DFT results

compound & space group & case & functional & result \\
\hline
AlPS4 & #82 & -2% biaxial strain in the (001) plane & PBEsol & calculated Eg 2.07 eV \\
AuZrCaLi & #216 & - & r2SCAN & V/N 21.3 Å³ per atom \\
PtPb4S4Se & #166 & - & rev-vdW-DF2 & lowest zone-center optical phonon frequency (negative if imaginary) 31.04 cm-1 \\
Zn3MgSi2S8 & #166 & - & r2SCAN & E_f -0.80 eV per atom \\